DFT results

Al2O3(100) [C2/m] covered by HfRu(100) [Pm-3m]
functional: r²SCAN+rVV10
remark: this method failed a lab check: work of separation
work of separation per unit area: 1.25 J/m²

Cmc21 Bi2GeO5(100) on Cm InGa3N4(010) [wurtzite (11-20)]
functional: r²SCAN+rVV10
work of separation per unit area: 2.48 J/m²
minimum atom–atom distance between film and substrate: 1.90 Å
interface dipole: 0.816 eV

Al-terminated V2AlC(0001) (211 MAX structure)–Sn(100) interface
functional: r²SCAN+rVV10
interface separation energy: 1.73 J/m²
work of adhesion (capped at twice the metal surface energy): 1.19 J/m²
equilibrium contact angle: 0 degrees
interfacial separation: 2.56 Å

Al2O3(01−12) (corundum structure)–Ru(0001) interface
functional: r²SCAN+rVV10
remark: this method failed a lab check: a work of adhesion's change between two substrates
interface separation energy: 1.61 J/m²
work of adhesion (capped at twice the metal surface energy): 1.61 J/m²
equilibrium contact angle: 120 degrees

ZrSe2(0001) [P-3m1] covered by Zr2InN(0001) [P63/mmc]
functional: r²SCAN+rVV10
remark: this method failed a lab check: work of separation
work of separation per unit area: 2.01 J/m²

CoCr2O4(111) [Fd-3m] covered by K2Te(111) [Fm-3m]
functional: r²SCAN+rVV10
work of separation per unit area: 1.03 J/m²
minimum atom–atom distance between film and substrate: 2.46 Å
interface dipole: -2.57 eV

P-3m1 PtSe2(0001) on I4/mcm Mo5Si3(110)
functional: r²SCAN+rVV10
work of separation per unit area: 1.63 J/m²
minimum atom–atom distance between film and substrate: 2.42 Å
work function difference (PtSe2 minus Mo5Si3): 0.388 eV

F-43m InAs(110) on F-43m ScNiSb(110)
functional: r²SCAN+rVV10
work of separation per unit area: 1.96 J/m²
minimum atom–atom distance between film and substrate: 2.40 Å
interface dipole: 0.215 eV

Pnma NdScO3(001) on P42/mnm SnO2(100)
functional: r²SCAN+rVV10
work of separation per unit area: 2.64 J/m²
minimum atom–atom distance between film and substrate: 2.00 Å
interface dipole: -2.87 eV

P42/mnm MgF2(100) on I-42d CuPN2(101)
functional: r²SCAN+rVV10
work of separation per unit area: 0.770 J/m²
minimum atom–atom distance between film and substrate: 1.93 Å
interface dipole: 0.667 eV

TiGe2(010) [Fddd] covered by ScAl3(111) [Pm-3m]
functional: r²SCAN+rVV10
work of separation per unit area: 2.23 J/m²
minimum atom–atom distance between film and substrate: 2.48 Å
work function difference (ScAl3 minus TiGe2): -0.306 eV

MoTe2(0001) [P63/mmc] covered by CdBr2(0001) [P63mc] [4H polytype]
functional: r²SCAN+rVV10
work of separation per unit area: 0.218 J/m²
minimum atom–atom distance between film and substrate: 3.80 Å
interface dipole: -0.0389 eV